c-In2O3, Ga(In)–N(O) pair, charge +2, spin 1/2, on the In site with 6 O at a mean 2.19 Å, about C1 symmetry, nucleus: In with 5 O at 2.10 to 2.17 Å, 3.04 Å from the atom with the most spin
functional: PBEsol on HSE06 geometries
remark: the isotropic part lacks core polarization
¹¹⁵In isotropic hyperfine constant: 0.53 MHz
¹¹⁵In dipolar hyperfine coupling T (A∥ = A_iso + 2T): 4.97 MHz